Simulation summary

Nd3OsO7 [Cmcm, orthorhombic] by r2SCAN => elastic constant (C11) 284 GPa, elastic constant (C12) 110 GPa, elastic constant (C13) 124 GPa, elastic constant (C22) 184 GPa, elastic constant (C23) 50.6 GPa, elastic constant (C33) 288 GPa
FeV(PO4)2 [P21/m, monoclinic] by r²SCAN+U => elastic constant (C46) -5.9 GPa
TiGe2F8 [C2/m, monoclinic] by r²SCAN+U+rVV10 (remark: elastically unstable) => elastic constant (C46) 6.6 GPa
Cu6Sn5 [C2/c] by r2SCAN => elastic constant (C46) -0.5 GPa
copper ultraphosphate [P-1, triclinic] by r2SCAN => elastic constant (C11) 89.6 GPa, elastic constant (C12) 1.3 GPa, elastic constant (C13) 15.7 GPa, elastic constant (C22) 95.4 GPa, elastic constant (C23) 11.2 GPa, elastic constant (C33) 74.5 GPa
cubic pyrochlore calcium pyroniobate by r2SCAN => elastic constant (C11) 273 GPa, elastic constant (C12) 95.7 GPa, elastic constant (C44) 110 GPa
Ba3Mo2O8 [C2, monoclinic] by r²SCAN+U => elastic constant (C46) -11.7 GPa
NH4Be2(BO3)F2 [R3] by r²SCAN+rVV10 => elastic constant (C11) 243 GPa, elastic constant (C12) 69.9 GPa, elastic constant (C13) 23.0 GPa, elastic constant (C33) 34.6 GPa, elastic constant (C44) 22.0 GPa, elastic constant (C14) 10.8 GPa
rubidium fluorosulfite [P21/m, monoclinic] by r2SCAN => elastic constant (C46) 1.2 GPa
SrAgAu2Zn [I-4m2] by r2SCAN => elastic constant (C11) 76.7 GPa, elastic constant (C12) 58.5 GPa, elastic constant (C13) 70.2 GPa, elastic constant (C33) 109 GPa, elastic constant (C44) 10.9 GPa, elastic constant (C66) 16.2 GPa
Th6Mn23 [Fm-3m, cubic] by r2SCAN => elastic constant (C11) 137 GPa, elastic constant (C12) 33.7 GPa, elastic constant (C44) 52.7 GPa
MnCu5Al6 [Immm] by r2SCAN => elastic constant (C44) 107 GPa, elastic constant (C55) 32.0 GPa, elastic constant (C66) 109 GPa
Ta4CN [C2/m, monoclinic] by r2SCAN => elastic constant (C46) 15.2 GPa
Pd2CuAu4 [C2/m, monoclinic] by r2SCAN => elastic constant (C44) 47.2 GPa, elastic constant (C55) 32.4 GPa, elastic constant (C66) 53.4 GPa, elastic constant (C15) -17.2 GPa, elastic constant (C25) 1.4 GPa, elastic constant (C35) 17.4 GPa
CH3N4NaO2 [P21/c, monoclinic] by r²SCAN+rVV10 => elastic constant (C46) 7.7 GPa
manganese(III) arsenate [P21/c, monoclinic] by r²SCAN+U => elastic constant (C44) 61.1 GPa, elastic constant (C55) 51.5 GPa, elastic constant (C66) 38.3 GPa, elastic constant (C15) -19.7 GPa, elastic constant (C25) -15.8 GPa, elastic constant (C35) -34.9 GPa